Calculated properties

triclinic RbCON4H (space group P-1, triclinic) | r2SCAN shifted to the HSE06 gap | refractive index at 589 nm (at 18° from c): 1.44 | refractive index at 589 nm (at 36° from a): 1.72 | refractive index at 589 nm (at 39° from b): 1.75